Calculated properties

La3Pb7 (space group #65) by PBEsol -> density of states within about 0.2 eV of the Fermi level 0.487 states/eV per atom, shear modulus (Hill average) 27.53 GPa, Young's modulus (Hill average) 70.55 GPa, Poisson's ratio (Hill average) 0.281, longitudinal speed of sound in a polycrystal 2.950 km/s, transverse speed of sound in a polycrystal 1.627 km/s
AlBrI2 (space group #2), external pressure of 4 GPa by HSE06+D3 -> lattice constant a 6.640 Å, lattice constant b 6.821 Å, lattice constant c 7.392 Å, density 4.782 g/cm³, mean distance to the nearest neighbour 2.376 Å
Cd3MgS3Se (space group #42) by HSE06 -> volume 20.4 Å³ per atom
PbCdSe2 (space group P63mc), -1.5% uniaxial strain along [11-20] by GLLB-SC -> calculated smallest direct gap 2.258 eV
Ag3Al2Cu3Ni2 (space group #6) by TM -> net magnetic moment 0.07 μB per atom
CrFCl2 (space group Immm), +2% biaxial strain in the (001) plane by rev-vdW-DF2 -> net magnetic moment 0.75 μB per atom
Al6MoO12 (space group #148) by r2SCAN -> calculated smallest direct gap 2.846 eV
BaTiSn2O6 (space group P4mm) by r2SCAN (remark: doubtful: it relaxed to a cell whose proportions differ from the given one's by over 8%) -> volume 13.9 Å³ per atom
GePb4Sn (space group #156) by PET-OMAD-S (machine-learned potential) (remark: without LO-TO splitting) -> highest zone-center phonon frequency 180 cm⁻¹
HfIrSi (space group #62) by PBEsol -> volume 15.5 Å³ per atom
Si3P4 (space group P-43m), on the lattice of Si3As4 by PBEsol -> mean electron effective mass 0.44 electron masses
Ag2Co2In3Sb3 (space group #156) by PET-OMat-S (machine-learned potential) -> elastic constant C44 28.58 GPa, Poisson's ratio (Hill average) 0.342, longitudinal speed of sound in a polycrystal 3.480 km/s, transverse speed of sound in a polycrystal 1.707 km/s, elastic Debye temperature 203.7 K
Co2InNi2U (space group #44) by r2SCAN -> density of states within about 0.4 eV of the Fermi level 1.015 states/eV per atom
manganese pyrophosphate (Mn2P2O7) (space group #14) by MS1 -> mean electron effective mass 0.44 electron masses
OSe3Te (space group #1) by HSE06 (remark: doubtful: it includes the strain energy of another functional's geometry) -> formation energy -0.15 eV per atom
CoIrZr2 (space group #166) by HSE06 -> density of states within about 0.4 eV of the Fermi level 0.348 states/eV per atom, largest spin moment on one atom 1.889 μB
Ge2Hf2Nb (space group #127) by revTPSS (remark: doubtful: it includes the strain energy of another functional's geometry) -> formation energy -0.81 eV per atom
As2BaGeO8 (space group #12) by r2SCAN -> formation energy -1.93 eV per atom
AuGa (space group #62) by r2SCAN -> bulk modulus 101 GPa
Ta4RhSi (space group I422) by PBEsol (remark: without LO-TO splitting) -> highest zone-center phonon frequency 403 cm⁻¹
Hf4AuZnC2 (space group P-6m2) by r2SCAN -> lattice constant a 3.267 Å, lattice constant c 14.07 Å, density 12.78 g/cm³, mean distance to the nearest neighbour 2.436 Å
CaNi2Sb2O4Se2 (space group I4/mmm), +1.2% uniaxial strain along [110] by rev-vdW-DF2 -> calculated band gap 0.00 eV
Pb3SSeTe (space group #12), biaxial ε_∥ = +2.4%, (100) plane by r2SCANh -> calculated smallest direct gap 1.127 eV, energy relative to the unstrained cell 6.443 meV/atom, mean in-plane stress, positive in tension 1.344 GPa
Au8Fe3 (space group #12), magnetic ordering: ferromagnetic by HSE06 -> density of states within about 0.4 eV of the Fermi level 0.263 states/eV per atom, spin polarisation near the Fermi level -15.93 %, largest spin moment on one atom 3.619 μB